Simulation summary

r²SCAN predicts that N3ScW (space group P21/m, no. 11) has a √⟨u²⟩ per Cartesian component for Sc at 298 K of 0.071 Å, a √⟨u²⟩ per Cartesian component for W at 298 K of 0.063 Å and a √⟨u²⟩ per Cartesian component for N at 298 K of 0.080 Å. r²SCAN gives Dy3GaNiS7 (space group P63, no. 173) a √⟨u²⟩ per Cartesian component for Dy at 298 K of 0.089 Å, a √⟨u²⟩ per Cartesian component for Ni at 298 K of 0.090 Å, a √⟨u²⟩ per Cartesian component for Ga at 298 K of 0.087 Å and a √⟨u²⟩ per Cartesian component for S at 298 K of 0.088 Å. r2SCAN+U predicts that Mg2MoO4 (space group P4122, no. 91) has a √⟨u²⟩ per Cartesian component for Mg at 298 K of 0.072 Å, a √⟨u²⟩ per Cartesian component for Mo at 298 K of 0.060 Å and a √⟨u²⟩ per Cartesian component for O at 298 K of 0.073 Å. r2SCAN+rVV10 predicts that GeTe4Y4 (space group C2/m, no. 12) has a √⟨u²⟩ per Cartesian component for Y at 298 K of 0.089 Å, a √⟨u²⟩ per Cartesian component for Ge at 298 K of 0.082 Å and a √⟨u²⟩ per Cartesian component for Te at 298 K of 0.093 Å.